Computed values

Task: estimate the DFT-r2SCAN result for the (013) surface of SrAg2In2 (Pnma, #62).
Answer: surface energy 0.7 J/m2

Q: What does DFT-r2SCAN give for SrLa2O4 (Pnma, #62)?
A: The formation energy is -3.4 eV/atom.

Q: What does r²SCAN+rVV10 give for the (0001) surface of BePt17O36 (P-3m1, #164)?
A: The surface energy is 0.2 J/m2.

Q: What does DFT-r2SCAN give for Mn4FeGa (Cmmm, #65)?
A: The mean surface energy of the equilibrium shape is 1.787 J/m², the flatness of the equilibrium shape is 1, the elongation of the equilibrium shape is 1.04, the sphericity of the equilibrium shape is 0.95 and the formation energy of a 5 nm particle is 0.073 eV per atom.

Task: estimate the r²SCAN+U result for Cs2CoSiO4 (Cmc21, #36).
Answer: bulk modulus 39 GPa

Task: estimate the G₀W₀@r²SCAN (with r²SCAN's spin-orbit coupling added) result for Lu2ZrO5 (P1, #1).
Answer: calculated least direct gap by G0W0 with spin-orbit coupling 5.33 eV and calculated excess of the least direct gap over the band gap by G0W0 with spin-orbit coupling 0.00 eV

Q: What does r²SCAN+rVV10 give for Cu2HgGeTeS3 (Cm)?
A: The volume is 22 Å³/atom.

Q: What does DFT-r2SCAN give for Zr2Al3C4 (P63/mmc, #194) (NM calculation)?
A: The density is 4.80 g/cm³, the cohesive energy is 6.46 eV/atom and the states at Fermi level is 0.102 per eV per atom.
In the lab, Zr2Al3C4 (P63mc) shows a density of 4.73 g/cm³ (ceramic).